Simulation summary

[r2SCAN+rVV10 with the RPA's correction] chalcopyrite zinc silicon arsenide, point defect Vac_Zn×: zinc vacancy energy E_vac with the random-phase approximation (RPA) correction = 2.65 eV